{"compound": "CSi7", "space_group": "Pm", "system": "-1.5% uniaxial strain along [100]", "method": "Tersoff (force field)", "E(ε) − E(0) [meV per atom]": 2.509, "axial stress under uniaxial loading (tensile positive) [GPa]": -3.163}
{"compound": "α-GeTe", "system": "-1.6% biaxial strain in the (11-20) plane", "method": "r²SCAN", "E(ε) − E(0) [meV per atom]": 4.069, "⟨σ∥⟩ (tension positive) [GPa]": -1.364}